r2SCAN predicts that tetragonal CeSnOS₂ (P4/nmm) has a Ce 5d electron count per atom (filled states) of 1.3, an occupied Ce 5d band centre relative to EF of -4.29 eV, a Ce 4f electron count per atom (filled states) of 1.0, an occupied Ce 4f band centre relative to EF of -1.19 eV, a Sn 5s electron count per atom (filled states) of 1.7 and an occupied Sn 5s band centre relative to EF of -6.16 eV.
r²SCAN+rVV10 gives orthorhombic Cs₃CoO₂ (Pnma) a Cs 5p electron count per atom (filled states) of 5.9, a barycentre of the filled part of the Cs 5p band referenced to the valence band edge Ev of -9.91 eV, a Co 3d electron count per atom (filled states) of 7.5, a barycentre of the filled part of the Co 3d band referenced to the valence band edge Ev of -1.69 eV, an O 2p electron count per atom (filled states) of 5.3 and a barycentre of the filled part of the O 2p band referenced to the valence band edge Ev of -3.25 eV.